DFT results

Calculations on a neutral Ta-site vacancy in C15 Laves phase V2Ta (24-atom simulation cell, Ta-rich chemical potentials) with GGA-PBEsol yield a formation energy E_f of 5.68 eV.
With WC, we obtain for neutral antisite Ti on the Ta sublattice in orthorhombic TaTiSi4 in F222 (36-atom supercell, referenced to the pure elements) (remark: doubtful: it includes the strain energy of another functional's geometry) a formation energy E_f of -0.36 eV.
Calculations on a neutral Sb-site vacancy (site 2 of 2) in a sheet of GST124 (GeSb2Te4) (28-atom supercell, referenced to the pure elements) with PET-OMat-S (machine-learned potential) yield a formation energy E_f of 0.95 eV.
Calculations on a neutral Te vacancy (site 3 of 3) in Mo2SeTe3 in P3m1 (24-atom cell, from the pure elements) with AM05 (remark: doubtful: it includes the strain energy of another functional's geometry) yield a formation energy E_f of 2.91 eV.
Calculations on a neutral Se-site vacancy (next to 1 Cd and 3 Zn) in monoclinic ZnCd2Se2Te in Cm (36-atom supercell, referenced to the pure elements) with SevenNet-l3i5+D3(BJ) (machine-learned potential) yield a formation energy E_f of 2.92 eV.
With GGA-PBEsol, we obtain for a neutral N-site vacancy (next to 3 Al and 1 In) in trigonal Al2InN2P in P3m1 (24-atom supercell, referenced to the pure elements) a formation energy E_f of 3.03 eV.
Calculations on neutral interstitial N in tetragonal tricobalt tetrasulfide (Co3S4) in I4_1/amd (28-atom simulation cell, Co-rich chemical potentials) with GGA-PBE (remark: doubtful) yield a formation energy E_f of 2.25 eV.
Calculations on a neutral Cd-site vacancy (site 4 of 4) in monoclinic ZnCd4Te5 in Cm (30-atom supercell, referenced to the pure elements) with GGA-PBEsol yield a formation energy E_f of 2.32 eV.
Calculations on a neutral N vacancy (next to 3 Ga and 1 In) in InGaN2 in R3m (28-atom cell, from the pure elements) with GGA-PBE yield a formation energy E_f of 2.09 eV.
Calculations on a neutral Ti vacancy in C54 TiSi2 in Fddd (under +2.4% of biaxial strain in the (001) plane, 36-atom cell, Si-rich) with GGA-PBE yield a formation energy E_f of 2.33 eV.
Calculations on a neutral Nb-site vacancy in hexagonal NbTaC2 in P-6m2 (32-atom supercell, referenced to the pure elements) with GGA-PBE yield a formation energy E_f of 6.12 eV.
Calculations on a neutral Mg vacancy in Mg2CdZnO4 in P4/mmm (32-atom cell, from the pure elements) with PBE+D3(BJ) yield a formation energy E_f of 5.93 eV.
Calculations on a neutral Al-site vacancy (site 2 of 2) in rhombohedral Al2InScO6 in R3 (40-atom supercell, referenced to the pure elements) with SevenNet-0 (machine-learned potential) yield a formation energy E_f of 11.33 eV.
With DFT-LDA, we obtain for neutral antisite Mo on the vanadium sublattice in hexagonal VMoS2Se2 in P-6m2 (24-atom supercell, referenced to the pure elements) (remark: doubtful: it includes the strain energy of another functional's geometry) a formation energy E_f of 0.10 eV.
Calculations on neutral antisite Si on the Co sublattice in trigonal NiCo2Si6 in P-3m1 (36-atom supercell, referenced to the pure elements) with SevenNet-l3i5 (machine-learned potential) yield a formation energy E_f of 2.79 eV.
With r2SCAN+D3(BJ)-ATM, we obtain for a neutral K-site vacancy in hexagonal Mo3KSe3 in P6_3/m (28-atom supercell, referenced to the pure elements) (remark: doubtful) a formation energy E_f of 2.14 eV.
With r²SCAN, we obtain for a neutral N-site vacancy in NaCl-type protactinium nitride (32-atom simulation cell, Pa-rich chemical potentials) a formation energy E_f of 1.24 eV.
Calculations on neutral interstitial H in trigonal SnTiSe4 in P-3m1 (24-atom supercell, referenced to the pure elements) with PBE+D3(BJ) yield a formation energy E_f of 0.42 eV.
Calculations on a neutral N vacancy (site 3 of 8) in SiGe5N8 in Pm (28-atom cell, from the pure elements) with GGA-PBEsol (remark: doubtful) yield a formation energy E_f of 2.46 eV.
Calculations on neutral interstitial O in hexagonal ScInO3 in P6_3/mmc (30-atom supercell, referenced to the pure elements) with GGA-PBE yield a formation energy E_f of 1.37 eV.
With GGA-PBEsol, we obtain for neutral antisite Rb on the Cs sublattice in tetragonal RbCs2I3 in I4/mmm (30-atom supercell, referenced to the pure elements) a formation energy E_f of 0.12 eV.
Calculations on a neutral Sn vacancy in TiSn3S8 in R-3m (24-atom cell, from the pure elements) with GGA-PBEsol yield a formation energy E_f of 1.96 eV.
With GGA-PBEsol, we obtain for a neutral P-site vacancy in trigonal Cd2PI in P3m1 (36-atom supercell, referenced to the pure elements) a formation energy E_f of 0.73 eV.
With r²SCAN, we obtain for a neutral Si-site vacancy (site 2 of 5) in trigonal Sn3Ge4Si5 in P3m1 (36-atom supercell, referenced to the pure elements) a formation energy E_f of 1.52 eV.